Computed values

When MgMnGe (P4/nmm, No. 129) (ion: Mn, by: vacancy, directions: 1) is calculated with a search for hops corrected in HSE06 (with a learned potential, which alone relaxed some or all structures), the Mn vacancy migration barrier along the lowest-energy path (HSE06) is 0.96 eV.